Computed values

Q: What does OFR2 give for Sr3MgAl8 (No. 160)?
A: The DOS within ~0.4 eV of EF is 0.541 states/eV per atom.

Task: estimate the r²SCAN result for a Zr substitutional on U in UReB3 (No. 194) (1 of 6 replaced).
Answer: ΔE_sub -0.24 eV

Task: estimate the LDA result for a neutral Y self-interstitial in Y5InSe4 (No. 87) (30-site supercell, all Δμ = 0 relative to the elemental phases) (remark: doubtful: it includes the strain energy of another functional's geometry).
Answer: ΔEf 3.21 eV

Task: estimate the r²SCAN result for a neutral missing Sc atom (6-fold site) in YSc4CuS8 (No. 160) (28-site supercell, all Δμ = 0 relative to the elemental phases).
Answer: ΔEf 8.44 eV

Q: What does r²SCAN-L give for neutral antisite Ca on the Mg sublattice in CaMgIn (No. 157) (27-site supercell, all Δμ = 0 relative to the elemental phases) (remark: doubtful: it includes the strain energy of another functional's geometry)?
A: The ΔEf is 0.10 eV.

Task: estimate the HSE result for the (10-10) surface of Ra2SrPo3 (No. 164) (17.4 Å thick film).
Answer: calculated direct band gap 1.417 eV

Q: What does HSE give for a Cl substitutional on S in Ag2HgGeSTe3 (No. 8) (1 of 4 replaced)?
A: The calculated max. energy gap near EF is 0.583 eV and the calculated E_gap (HOMO-LUMO) is 0.000 eV.

Task: estimate the GGA-PBEsol result for the (100) surface of ScInCrF6 (No. 5) (5.8 Å thick film).
Answer: EA 2.69 eV

Task: estimate the r²SCAN result for a Pb substitutional on Au in delta-AuSn (No. 194) (1 of 16 replaced).
Answer: ΔE_sub 1.33 eV

Q: What does BEEF-vdW give for AgIn2Te3I (P1)?
A: The calculated max. energy gap near EF is 0.558 eV and the calculated E_gap (HOMO-LUMO) is 0.558 eV.

Q: What does MACE-MPA-0 (machine-learned potential) give for Pd3Au4 (No. 71)?
A: The softest optical mode frequency at q = 0 (negative if unstable) is 45.20 cm-1.

Q: What does HSE give for a neutral missing Pd atom in TiNbPdZn (No. 99) (32-site supercell, all Δμ = 0 relative to the elemental phases) (remark: doubtful: it includes the strain energy of another functional's geometry)?
A: The ΔEf is 2.49 eV.

Task: estimate the vdW-DF2 result for a P substitutional on N in NiCN2 (No. 63) (1 of 16 replaced).
Answer: calculated E_gap (HOMO-LUMO) 0.000 eV

Task: estimate the rVV10 result for an atomically thin sheet of BSe (No. 42) (1-layer-thick film).
Answer: ionisation energy 5.73 eV

Q: What does TPSS give for Be8PO7 (Cc) (middle pair) (remark: doubtful: it includes the strain energy of another functional's geometry)?
A: The E(pair) − E(isolated defects) is -1.282 eV.

Q: What does r²SCAN give for scheelite HfGeO4?
A: The ΔHf is -2.83 eV/atom.

Q: What does GGA-PBEsol give for Nb8ReN9 (No. 8) (near configuration) (remark: doubtful)?
A: The E(pair) − E(isolated defects) is 0.518 eV.

Task: estimate the r²SCAN+D3(BJ)-ATM result for Zn substituting for Ga (site 1 of 3) in Ga3Al5P7As (R3m) (1 in 9).
Answer: calculated max. energy gap near EF 1.513 eV and calculated E_gap (HOMO-LUMO) 0.000 eV

Q: What does r²SCAN give for the (101) surface of Ta2Nb2Ru (No. 139) (9.4 Å thick film)?
A: The specific surface energy is 2.92 J/m2.

Q: What does GGA-PBEsol give for a Pt substitutional on Ir in IrO2 (No. 136) (1 of 8 replaced)?
A: The ΔE_sub is 1.09 eV.

Task: estimate the HSE result for the (001) surface of ScGe3 (No. 63) (5.7 Å thick film).
Answer: WF 4.28 eV

Q: What does r²SCAN+rVV10 give for SrCoSeO6 (No. 149) (remark: doubtful: the run may have ended in a false, metastable or unconverged electronic or spin state)?
A: The DOS within ~0.4 eV of EF is 0.312 states/eV per atom, the spin polarization near EF is -95.10 % and the highest spin moment of any atom is 0.658 Bohr magnetons.

Q: What does GGA-PBEsol give for the (11-20) surface of Si3C (No. 187) (8.5 Å thick film)?
A: The EA is 4.59 eV.

Task: estimate the r²SCAN result for the (11-20) surface of Ti4C3Bi (No. 166) (6.3 Å thick film).
Answer: avg. NN distance rNN 2.138 Å, distance between the top and bottom atomic planes of the slab 5.708 Å and minimum distance between any two atoms 1.946 Å